Computed values

At the HSE06 hybrid DFT level, TiAg2 (Cmcm, No. 63) (at the lattice parameters of TiCu2) shows a theoretical band gap of 0.0 eV. According to HSE06 hybrid DFT, Ca6ZrSe8 (Fm-3m) (-1.2% biaxial strain in the (111) plane) has a theoretical band gap of 2.5 eV. At the SOGGA level, ordered Rb0.5K0.5F (Fm-3m, No. 225) shows a theoretical band gap of 6.4 eV. At the GW (G₀W₀@r²SCAN) level, NaLi2BrI2 (I4/mmm, No. 139) shows a theoretical band gap of 6.3 eV.